Computed values

Within vdW-DF2, Ru₂Ge₃ [P-4c2, no. 116] is found to have a lattice constant a of 5.956 Å and a lattice constant c of 9.763 Å. Experiment gives it a = 5.709 Å (tetragonal Ru2Si3 type, x-ray diffraction).